WO3 (space group P-421m), +4.5% shear strain between [110] and [001]
functional: HSE06@PBE
calculated minimum direct band gap: 2.814 eV
experiment: unstrained WO3 (P21/c): smallest direct gap = 3.5 eV (direct optical gap, photoelectrochemical)

CaH$_2$ (space group Fm-3m), under biaxial strain of +1% in the (001) plane, other dimensions fixed
functional: HSE
calculated minimum direct band gap: 4.171 eV
strain energy per atom: 0.895 meV/atom
mean biaxial stress (tension positive): 1.136 GPa

Ca$_2$CdO$_3$ (space group Immm)
functional: HSE
calculated minimum direct band gap: 4.111 eV
polycrystalline shear modulus in the Voigt-Reuss-Hill approximation: 68.78 GPa
polycrystalline Young's modulus (Hill): 173.9 GPa
ν (Hill average): 0.264
longitudinal acoustic velocity (polycrystalline average): 6.594 km s⁻¹
polycrystalline transverse sound velocity: 3.733 km s⁻¹

Mg$_4$P$_2$BrCl (space group I-4)
functional: HSE
calculated minimum direct band gap: 2.896 eV